Computed values

We ran PET-OMat-S (machine-learned potential) on RuCo2Cu4Au2 (No. 71) (remark: doubtful: the cell and its end members may not have kept one structure) and found that its energy of mixing from RuCu4Au4 and RuCo4Cu4 in the I4/mmm structure is 60.90 meV/atom.